{"formula": "ThSi2-type YSi2", "sg": "I41/amd", "case": "Ag substituting for Si, 12.5% Ag", "xc": "r2SCAN meta-GGA", "density of states within about 0.4 eV of the Fermi energy [states/eV per atom]": 0.312}
{"formula": "Sr₂AlNbO₆", "sg": "#225", "case": "P on the Al site, 1 out of 4", "xc": "HSE06 hybrid DFT", "calculated largest energy gap near the Fermi level [eV]": 3.433, "calculated HOMO-LUMO gap [eV]": 0.000, "net spin magnetic moment per cell [μ_B]": 2, "maximum spin magnetic moment on a single atom [μ_B]": 0.522}
{"formula": "CrNiP", "sg": "#189", "case": "neutral vacancy on the P sublattice (3-fold site), 27-atom supercell, elemental reference states", "xc": "r2SCAN meta-GGA", "remark": "doubtful", "E_form [eV]": 3.75}
{"formula": "Ag₇AuSn", "sg": "#44", "xc": "SevenNet-l3i5 (machine-learned potential)", "shear sound speed (polycrystalline) [km/s]": 1.149, "elastic-constant Debye temperature TD [K]": 146.3}
{"formula": "Ti4MoIr3", "sg": "I4/mmm", "case": "neutral Ti vacancy, 32-atom cell, from the pure elements", "xc": "r2SCAN meta-GGA", "E_form [eV]": 3.09}
{"formula": "Ba₆NiCu", "sg": "#163", "xc": "r2SCAN meta-GGA", "density of states within about 0.4 eV of the Fermi energy [states/eV per atom]": 0.936}
{"formula": "ScCr₆Ge₆", "sg": "#191", "xc": "r2SCAN+rVV10", "volume per atom [A^3/atom]": 13.7}
{"formula": "fluorite-type NiSi₂", "case": "Ag on the Si site, 1 out of 16", "xc": "r2SCAN meta-GGA", "density of states within about 0.4 eV of the Fermi energy [states/eV per atom]": 0.211}
{"formula": "Ti2V2GeSi", "sg": "P4mm", "case": "neutral Ge-on-Ti antisite (next to 4 Ge and 1 Si), 24-atom cell, from the pure elements", "xc": "MACE-MPA-0 (machine-learned potential)", "E_form [eV]": 3.11}
{"formula": "Ni₃Cu₂Al", "sg": "#164", "case": "(0001) surface, t_film = 12.3 Å", "xc": "HSE06 hybrid DFT", "calculated E_gap [eV]": 0.00}
{"formula": "MgCd₂HgS₄", "sg": "#156", "case": "neutral S-on-Hg antisite defect, supercell size: 32 atoms", "xc": "HSE06 hybrid DFT", "calculated largest energy gap near the Fermi level [eV]": 1.828, "calculated HOMO-LUMO gap [eV]": 1.828}
{"formula": "Ti₄RuFe₃", "sg": "#123", "case": "(110) surface, t_film = 8.4 Å", "xc": "r2SCAN meta-GGA", "calculated E_gap [eV]": 0.00}
{"formula": "Cd₄SnS₃Te₂", "sg": "#160", "case": "(112̄0) surface, t_film = 8.3 Å", "xc": "HSE06 hybrid DFT", "calculated E_gap [eV]": 2.02}
{"formula": "Mg₂SnSiN₄", "sg": "#82", "case": "Al on the Si site, -1.5% (001) epitaxial strain, dopant fraction 1/4", "xc": "HSE06 hybrid DFT", "remark": "doubtful: it includes the strain energy of another functional's geometry", "ΔE_sub [eV]": 2.77}
{"formula": "MgHg₄Te₅", "sg": "#8", "case": "Sb on the Te site (site 5 of 5), 1 out of 15", "xc": "r2SCAN meta-GGA", "remark": "doubtful", "ΔE_sub [eV]": 1.20}
{"formula": "Ba₃Zr₂TaO₉", "sg": "#164", "case": "neutral Zr-on-Ba antisite defect (site 2 of 2), 30-atom supercell, elemental reference states", "xc": "revTPSS", "remark": "doubtful: it includes the strain energy of another functional's geometry", "E_form [eV]": 3.83}
{"formula": "SrFeRuO₆", "sg": "#149", "xc": "PBEsol+U+SOC", "magnetization M [μ_B/atom]": 0.44}
{"formula": "Co2Pt2Ni3", "sg": "R3m", "xc": "PBEsol+DMFT", "calculated E_gap [eV]": 0.00}
{"formula": "PtTe₅", "sg": "#10", "case": "(100) surface, t_film = 10.2 Å", "xc": "HSE06 hybrid DFT", "calculated E_gap [eV]": 0.00}
{"formula": "Rb₂AuCl", "sg": "#166", "case": "(101̄0) surface, t_film = 5.4 Å", "xc": "mBEEF", "E_vac − E_CBM [eV]": 1.90}
{"formula": "In₃GaAl₂P₆", "sg": "#8", "case": "neutral vacancy on the P sublattice (site 6 of 6), 36-atom supercell, elemental reference states", "xc": "DFT (PBEsol)", "remark": "doubtful", "E_form [eV]": 2.73}
{"formula": "RbKCd₂As₂", "sg": "#164", "case": "(112̄0) surface, t_film = 11.3 Å", "xc": "HSE06 hybrid DFT", "E_vac − E_CBM [eV]": 3.11}
{"formula": "ScNiSn", "sg": "#62", "case": "(100) surface, t_film = 13.2 Å", "xc": "HSE06 hybrid DFT", "E_vac − EF [eV]": 4.33}
{"formula": "Cs3As", "sg": "P63cm", "xc": "DFT (PBEsol)", "density of states within about 0.4 eV of the Fermi energy [states/eV per atom]": 0.664}
{"formula": "Cd3HgS2Te2", "sg": "R3m", "case": "Bi substituting for Te (next to 1 Cd and 3 Hg), 1 in 8", "xc": "SCAN+rVV10", "remark": "doubtful: it includes the strain energy of another functional's geometry", "ΔE_sub [eV]": 1.07}
{"formula": "Ta₂MoN₃", "sg": "#187", "xc": "r2SCAN meta-GGA", "density of states within about 0.4 eV of the Fermi energy [states/eV per atom]": 0.333}
{"formula": "Hf₄AlP", "sg": "#124", "case": "(101) surface, t_film = 6.1 Å", "xc": "MVS", "density of states within about 0.2 eV of the Fermi energy [states/eV per atom]": 0.731}
{"formula": "La₄Ni₃Pt₃Mn₂Si₈", "sg": "#5", "xc": "r2SCAN meta-GGA", "volume per atom [A^3/atom]": 17.4}
{"formula": "Ta₅Si₃", "sg": "#69", "xc": "TM", "density of states within about 0.4 eV of the Fermi energy [states/eV per atom]": 0.369}
{"formula": "Ti₆RhCu", "sg": "#139", "case": "(100) surface, t_film = 8.5 Å", "xc": "HISS", "density of states within about 0.2 eV of the Fermi energy [states/eV per atom]": 0.695}
{"formula": "VMo₂", "sg": "#63", "case": "(110) surface, t_film = 12.0 Å", "xc": "r2SCAN+SOC", "E_vac − EF [eV]": 3.74}
{"formula": "La₃NiSi₃", "sg": "#44", "case": "(010) surface, t_film = 10.8 Å", "xc": "HSE06 hybrid DFT", "E_vac − EF [eV]": 3.59}